Computed values

isolated neutral Ru–W diatomic system, energetically most favorable electronic state identified by scalar-relativistic r2SCAN -> energy of the highest occupied orbital at an internuclear distance of 0.35 Å -3.54 eV, energy of the highest occupied orbital at an internuclear distance of 0.4 Å -3.44 eV, energy of the highest occupied orbital at an internuclear distance of 0.45 Å -3.50 eV, energy of the highest occupied orbital at an internuclear distance of 0.5 Å -3.55 eV, energy of the highest occupied orbital at an internuclear distance of 0.6 Å -2.54 eV, energy of the highest occupied orbital at an internuclear distance of 0.7 Å -4.23 eV
amorphous In-Ga-Zn oxide (In:Ga:Zn = 4:2:3), O vacancy (charge +1; the missing O was bonded to 1 In, 1 Ga and 2 Zn; nearest metals Ga at 1.9 Å, Zn at 2.2 Å, Zn at 2.2 Å, In at 2.9 Å and Ga at 3.2 Å) by HSE06 on r2SCAN geometries (remark: not checked against measurements; a learned potential made the glass; this form is never the stable one in HSE06) -> rms width of the whole ESR spectrum from In, Ga and H hyperfine coupling 52.5 mT, standard deviation σ of the entire In, Ga and H hyperfine pattern in ESR after removing the nucleus with the largest contribution 8.6 mT, spin PR (fraction of the ~170-atom supercell) 0.045
elemental silicon-I, V_Si-Zn_Si complex, energetically preferred configuration in each charge state by HSE06 -> ε(0/-1) − E_VBM at ΔV/V = -1.5% (hydrostatic) 0.730 eV, ε(0/-1) − E_VBM at ΔV/V = +1.5% (hydrostatic) 0.732 eV, ε(0/-1) − E_VBM at -2% (001) biaxial strain, lowest-energy orientation 0.569 eV, ε(0/-1) − E_VBM at +2% (001) biaxial strain, lowest-energy orientation 0.541 eV, defect level E(0/-1) − E_v in the most stable orientation, uniaxially stressed along [110] to -1% strain 0.627 eV, defect level E(0/-1) − E_v in the most stable orientation, uniaxially stressed along [110] to +1% strain 0.650 eV
bare rutile TiO2(110), etch step *OH + *OH → *O + H2O(g) (H2O forming from OH and a neighbouring OH; once the site has reacted with 2 HBr), 1.15 nm² cell by HSE06-D3(BJ)//r2SCAN+rVV10 (remark: not checked against measurements; sensitive to the slab's thickness; the initial surface may have a lower form) -> forward activation energy 1.57 eV, reverse barrier from the adsorbed products 0.99 eV
gas-phase reaction Al(hfac)Cl2 → AlCl2 + hfac, hfac: hexafluoroacetylacetonate by r2SCAN+rVV10//PBE0-D3(BJ) (remark: not checked against measurements) -> ΔH_rxn at 298 K 566.2 kJ/mol
SiH(NH2)2-SiH3 in an aqueous medium, starting species, no attack yet on the dash-marked bond by B3LYP-D4/C-PCM -> Si-Si bond distance (bond to the leaving group) 2.348 Å
bare, unpassivated (-111) surface of the monoclinic polymorph of HfO2, Cl atom (bonded to Si; Cl-Si 2.12 Å) of intact adsorbed SiCl4, surface coverage 0.76 nm⁻² by HSE06 ΔSCF on r2SCAN+rVV10 geometries (remark: its lab check passed, but had no case like this; at best metastable, as a reacted form is lower) -> Cl 2p3/2 core-electron binding energy (CEBE) from the adsorbate-free substrate's vacuum level on a scale anchored to one measured line 203.78 eV
thermal AB cycle for Ir ALD on Ir(211) (A: (MeCp)Ir(chd), B: NH3), doses: 10 Pa for 2 s then 100 Pa for 10 s, with 5 s purges, chd: 1,3-cyclohexadiene by a mean-field microkinetic model on optB88-vdW//rev-vdW-DF2 (worse than guessing on published processes) (remark: this model missed its lab check; every site acts as a step edge in the model; the precursor already loosens a ligand as it lands; the model has no sink for the precursor's carbon, so any that stays limits growth; unlimited, CVD-like growth from an endless supply of gas, with solid C favoured) -> net GPC (Ir, 100 °C) 0.92 atoms/nm², net GPC (Ir, 200 °C) 2.3 atoms/nm², net GPC (Ir, 300 °C) 450 atoms/nm², net GPC (Ir, 400 °C) 56 atoms/nm²